Computed values

Compound	Space group	Functional	Remark	Mean electron effective mass [m_e]
Li2RaSiS4	I-42m	TASK	-	0.47
orthorhombic ordered InP$_{0.8}$As$_{0.2}$	Imm2, orthorhombic	r2SCAN	-	0.06
LiNbO3-type MgTiO3	R3c	r2SCAN	doubtful	1.92
monoclinic RuMgSi$_{2}$O$_{6}$	C2/m, monoclinic	HSE03	-	0.46
As3PS6	Pm	LDA	-	0.27
tetragonal CuK$_{4}$CsO$_{2}$S	P4/mmm, tetragonal	HISS+SOC	-	0.79
SrLa2Te2F4	I4/mmm	optPBE-vdW	-	0.55
triclinic Hg$_{2}$Mg$_{4}$Te$_{3}$S$_{3}$	P1, triclinic	PBEsol+D3	-	0.16
KMgAsCl6	P312	PBEsol	-	1.43
Ba2RhVO6	Fm-3m	LDA	doubtful	0.32
BaGa2Se2Te2	Cccm	PBEsol	-	0.31
LaLuCu2O2Se2	P4mm	r2SCAN+D4	-	0.27